Calculated properties

According to LDA, the (100) surface of ScPtAg (P4/nmm) (8.7 Å film) (remark: doubtful) has a density of states within about 0.2 eV of the Fermi level of 0.535 states/eV per atom.

At the HSEsol level, a (110)-oriented surface of Ta4NbMo5 (P4/mmm, tetragonal) (9.0 Å thick film) (remark: doubtful: it includes the strain energy of another functional's geometry) shows a surface energy of 3.14 J/m².

According to r2SCAN, a (110)-oriented surface of VMoRu (P4/nmm, tetragonal) (8.5 Å thick film) has a mean distance to the nearest neighbour of 2.474 Å, a distance between the film's outermost nuclei of 6.511 Å and a shortest distance between two atoms of 2.339 Å.

According to PBEsol, the (010) surface of FeSb2 (Pnnm) (12.9 Å film) (remark: doubtful) has a work function of 4.69 eV.

According to r2SCAN+D3(BJ), Cl substituting for S in WMoSSe3 (Pmm2) (1 in 8) has a lattice constant a of 3.279 Å, a lattice constant b of 12.90 Å, a lattice constant c of 5.659 Å, a mean distance from the doped site to its 3 nearest neighbours of 2.548 Å and a change in volume per atom of 0.367 %.

At the r2SCAN level, cadmium at the sodium position (Cd_Na) in NaGaCl4 (P212121, orthorhombic) (sublattice concentration 1/4) (remark: doubtful) shows a net spin moment of the cell of 1 μB and a largest spin moment on one atom of 0.387 μB.

At the PBEsol level, MnFe3Ni8 (F222, orthorhombic) shows a density of states within about 0.4 eV of the Fermi level of 1.069 states/eV per atom, a spin polarisation near the Fermi level of -30.32 % and a largest spin moment on one atom of 2.821 μB.

According to r2SCAN, the (010) surface of La2ZnSi (P21/m) (4.1 Å film) has a surface energy of 0.92 J/m².